Calculated properties

RPBE//PBE0-D3(BJ) predicts that the gas-phase reaction Al(CH3CH2CH2CH2)(CH3)2 → Al(CH3CH2CH2CH2)(CH3) + CH3 (remark: not checked against measurements) has a ΔH$_{rxn}$ at 298 K of 303.4 kJ mol⁻¹.
r²SCAN gives an O atom (bonded to 2 Ga and 1 Zn at 1.86 to 1.99 Å) in low-density non-crystalline InGaZnO$_4$ (mass density 4.75 g/cm³) (defect-free, quenched sample 7) (remark: such values missed their lab check; a learned potential made the glass) a C_Q (e²qQ/h) of ¹⁷O of 4.98 MHz and a η$_Q$ of 0.39.
ωB97M-V/SMD//B3LYP-D4 with no outer waters predicts that [HfCl(H$_2$O)$_7$]³⁺(aq) (dodecahedral, singlet) has an intrinsic atomic orbital partial charge on hafnium of 1.73 e, a Cl ligand charge (IAO) of -0.46 e, a mean IAO fragment charge per aquo ligand of 0.25 e and a most positive IAO partial charge among the hydrogen atoms of 0.458 e.
PBE0-D3(BJ)//ωB97X-D3(BJ) gives the gas-phase dissociative electron attachment e⁻ + Mo(C4H6) → Mo⁻ + 1,3-C4H6 (ligand: butadiene) (remark: not checked against measurements; a ground state's spin is unsure) a reaction threshold energy from thermochemistry at 0 K of 0.83 eV.
r²SCAN+rVV10 predicts that the reaction SiH2Cl* → SiH2* + Cl* (further dissociation; following SiH2Cl2 → SiH2Cl* + Cl*; the grafted Si is bonded to three Mo of the surface) on clean (110) surface of Mo (1.12 nm² cell) has a Bader charge of reacting Mo (TS) of 0.19 e, a Bader charge of reacting Si (TS) of 1.35 e and a Bader charge of reacting Cl (TS) of -0.72 e.
r²SCAN ΔSCF predicts that the H$_\text{i}$–V$_\text{Zr}$ center in ordered Hf$_{0.5}$Zr$_{0.5}$O$_2$ (space group Pc) (polar orthorhombic phase, Hf and Zr in alternate (001) planes, charge -1, atom: Zr with 6 O at 2.00 to 2.27 Å, 3.7 Å from the defect) (remark: such values missed their lab check, which had only other elements) has a Zr 3d core-level binding energy shift from the defect-free crystal of -0.07 eV, a Zr 3d BE shift due to initial-state effects, relative to the perfect lattice of -0.08 eV and a final-state term of the Zr 3d CLS (referenced to the defect-free bulk) of 0.01 eV.
HSE gives the V$_\text{O}$–V$_\text{Al}$ center in theta-Al$_2$O$_3$ (charge -2, spin 1/2, on the Al site with 4 O at a mean 1.77 Å and the O site with 3 Al at a mean 1.83 Å, about Cs symmetry, nucleus: O with 3 Al at 1.75 to 1.85 Å, 1.85 Å from the atom with the most spin, mean of 2 alike) a spin-up minus spin-down p occupation in the atom's PAW sphere of 0.014 electrons.
r²SCAN predicts that the V_Ta–H complex in TaN (space group P-62m) (the lowest of the inequivalent Ta sites, H next to 3 Ta and 6 N) has a shortest H-Ta interatomic distance of 1.95 angstrom, a shortest H-N interatomic distance of 2.33 angstrom, a separation between H and the nearest non-vacant Ta site of the ideal lattice of 1.94 angstrom and a H displacement from the center of the nearest Ta vacancy of 2.0 angstrom.
r²SCAN gives Te on O's site in monoclinic ZrO2 (space group P21/c) (on the O site with 3 Zr neighbours at a mean 2.09 Å, net spin 0 μB at charge +2 and 1 μB at charge +1, in a metastable form at charge +1) (remark: it has rearranged away from the named sites; one charge is never the lowest (negative U); such energies were too low in their lab check) a vertical emission energy for radiative capture of an electron by the defect in charge state +2 of 0.17 eV and a vertical optical transition energy for electron ionization at q = +1 of 2.99 eV.
r²SCAN+rVV10 gives the etch step (*NH)3SiF + CH3F(g) → (*NH)2SiF2 + *NH(CH3) (CH3F breaking the Si-N back bond; NH in place of three of the site's O neighbours) on OH-terminated α-cristobalite SiO$_2$(101) (4.9 single silanols/nm²) (1.63 nm² cell) a ΔZPE of activation from the adsorbed state of -0.02 eV, a zero-point correction to the apparent activation barrier, measured from the separated reactants of 0.01 eV, a ZPE correction to E$_{ads}$ before reaction of 0.04 eV and a reaction ZPE change, ΔZPE_rxn (product minus separated reactants) of 0.12 eV.
ωB97X-D3(BJ) (ωB97X-V for some structures) gives the gas-phase oxidative addition Ru(PhEt) + H2O → RuH(PhEt)(OH) (PhEt: ethylbenzene) a Δ‡S at 298 K and 1 bar (singlet PES, referenced to separated reactants) of -154.9 J/(mol K) and a ZPE contribution to ΔH‡ relative to the separated reactants on the singlet surface of -1.2 kJ mol⁻¹.
ωB97X-D3(BJ) predicts that gaseous BCl3(NCMe)⁺ (doublet, cation of: (acetonitrile)trichloroboron) has an E$_{ZPE}$ of 1.515 eV.
r²SCAN on r²SCAN+rVV10 geometries predicts that the reaction Si-H + H2O → Si-OH + H2 of one molecule with one Si-H bond in Si$_{44}$N$_{62}$H$_{26}$ supercell representing amorphous SiN:H with 20 at% H (at one 1.47 Å bond picked as typical, with the attacked Si bonded to 1 H and 3 N, and the leaving H to 1 Si) (remark: not checked against measurements; the glass is a bond-switching model) has an energy of the unreacted molecule adjacent to the bond vs. the isolated molecule and guest-free glass of -0.58 eV.
ωB97M-V//ωB97X-D3(BJ) gives the gas-phase dissociation Ni(EtCp)⁺ → Ni + EtCp⁺ (remark: not checked against measurements; unsure, as CCSD(T) disagrees; a ground state's spin is unsure) a ΔE$_{diss}$(0 K) of 4.06 eV.
r²SCAN+rVV10 predicts that the reaction Ru(dmbd)(CO)3 → C9H9O3Ru* + H* (by C-H scission; Ru(dmbd)(CO)3 = tricarbonyl(2,3-dimethylbutadiene)ruthenium) at a full inhibitor layer of acetylacetone (enol) (bound by Hacac → C5H7O2* + ½ H2; 2.5 per nm²) on bare Ru(0001) (1.57 nm² cell) (remark: not checked against measurements; a product has no bond to the surface, and might desorb) has a reaction energy before product desorption, relative to the separated reactants of 0.42 eV.
optB88-vdW//rev-vdW-DF2 gives dissociation of adsorbed CH$_3$F into CH$_3$* and F* on Si-terminated TaSi$_2$(10-12) (remark: not checked against measurements) a ΔE of reaction with adsorbates at infinite separation of -2.06 eV.